r²SCAN predicts that Heusler Pd2MnGe (Fm-3m) has a ρ_calc of 9.55 g/cm3, a decomposition energy (negative if stable) of 59 meV atom⁻¹, a cohesive energy of the solid of 4.25 eV atom⁻¹ and a DOS at the Fermi level of 0.41 per eV per atom.
r²SCAN predicts that tetragonal LaPdPtP2 (I-4m2) has a ρ_calc of 9.40 g/cm3, a cohesive energy of the solid of 5.14 eV atom⁻¹ and a DOS at the Fermi level of 0.307 per eV per atom.
r²SCAN predicts that Na4PbO4 (P-1) has a r2SCAN high-frequency relative permittivity of 3.19.
r2SCAN+rVV10 predicts that a V_Se^{0} center in monoclinic NaSbSe2 (C2/c) (μ_Se at the Se-rich limit) has a formation energy E_f of 1.8 eV.
r²SCAN predicts that AgCu2PS4 (Pmn21) has a ρ_calc of 4.43 g/cm3, a decomposition energy (negative if stable) of -2 meV atom⁻¹ and a cohesive energy of the solid of 3.57 eV atom⁻¹.
r²SCAN predicts that the (112) surface of AcAlGe (Imma) has a WF of 3.6 eV.
r2SCAN+rVV10 gives trigonal KAgBr2 (P3m1) a magnetic moment per atom of 0.0 μB per atom.
r²SCAN predicts that Sm2MgCF4 (R-3m) has a cell volume per atom of 14 Å³ per atom.